First-principles data

## ordered Na₀.₂₅Li₀.₇₅Cl [Pm-3m, No. 221]
PBE+D4 results
energy of mixing from LiCl and NaCl in the Fm-3m structure: 35.38 meV/atom

## B1 strontium sulphide, -1% [001] uniaxial strain
PBEsol on HSE06 bands with spin–orbit coupling results
electron mobility at 300 K (mean over directions): 56.80 cm²/(V s)
electron mobility at 300 K (along the stress): 54.21 cm²/(V s)
electron mobility at 300 K (across the stress, on average): 58.09 cm²/(V s)